an interfacial O-vacancy–NH complex at the amorphous Al2O3/β-Ga2O3(-201) interface (1.1 Å deep, β-Ga2O3 side of interface 1) was studied in r2SCAN (remark: one site in one model; the passivant doesn't stay bonded at the defect; includes a wider rearrangement of the stack; not checked against measurements), where its binding energy (positive if bound) relative to a free NH radical (charge +2 before and after) equals 3.67 eV, its binding energy (positive if bound) relative to a free NH radical (charge +1 before and after) equals 4.33 eV and its binding energy (positive if bound) relative to a free NH radical (Fermi level at the VBM of β-Ga2O3) equals 3.67 eV. Within HISS, an O vacancy with added NH near the interface of amorphous La2O3 on amorphous SiO2 (d_int = 1.8 Å (in a-La2O3, from interface #1)) (remark: one site in one model; the defect moves or rebonds away from this site; a lower structure may be missing; the passivant doesn't stay bonded at the defect; includes a wider rearrangement of the stack; an unsure charge correction; not checked against measurements) is found to have a binding energy (positive if bound) relative to a free NH radical (charge +2 before and after) of 2.14 eV, a binding energy (positive if bound) relative to a free NH radical (Fermi level at the VBM of amorphous La2O3) of 12.48 eV and a binding energy (positive if bound) relative to a free NH radical (Fermi level at mid-gap of amorphous La2O3) of 2.56 eV. Within HSE06, V_O + NH near the interface of a-SiO2 on a-InGaZnO4 (model no. 2) (d_int = 0.5 Å (in a-InGaZnO4, from interface #1)) (remark: one site in one model; includes a wider rearrangement of the stack; a lower structure may be missing; the passivant doesn't stay bonded at the defect; an unsure charge correction; not checked against measurements) is found to have a binding energy (positive if bound) relative to a free NH radical (Fermi level at the VBM of amorphous InGaZnO4) of 7.33 eV. an O vacancy with added NH near the interface of amorphous Al2O3 on amorphous SiO2 (1.2 Å into the amorphous Al2O3 from interface 1) was studied in HSE06 (remark: one site in one model; not checked against measurements), where its binding energy (positive if bound) relative to a free NH radical (charge 0 before and after) equals 6.73 eV and its binding energy (positive if bound) relative to a free NH radical (Fermi level at the CBM of amorphous Al2O3) equals 6.73 eV. an O vacancy with added NH near the interface of amorphous HfO2 on amorphous SiO2 (d_int = 0.3 Å (in a-HfO2, from interface #1)) was studied in r2SCAN (remark: one site in one model; includes a wider rearrangement of the stack; not checked against measurements), where its binding energy (positive if bound) relative to a free NH radical (Fermi level at the CBM of amorphous HfO2) equals 7.51 eV. Within HISS, an O vacancy with added NH near the interface of amorphous HfO2 on amorphous In2O3 (1.3 Å into the amorphous In2O3 from interface 1) (remark: one site in one model; a nearby site is lower; a lower state of another sort isn't counted; a lower structure may be missing; the passivant doesn't stay bonded at the defect; the defect moves or rebonds away from this site; includes a wider rearrangement of the stack; an unsure charge correction; its depth differs with its charge; not checked against measurements) is found to have a binding energy (positive if bound) relative to a free NH radical (Fermi level at the VBM of amorphous In2O3) of 11.76 eV and a binding energy (positive if bound) relative to a free NH radical (Fermi level at mid-gap of amorphous In2O3) of 5.84 eV.